First-principles data

We ran PET-MAD-S 1.6+D3(BJ) (machine-learned potential) on triclinic Br1 Cl2 I3 Sc2 (P1) and found that its energy of formation is -2.05 eV per atom.
We ran vdW-DF3-opt1 on tetragonal LaOsGe3 (lanthanum osmium germanide) (I4mm) and found that its energy of formation is -0.54 eV per atom.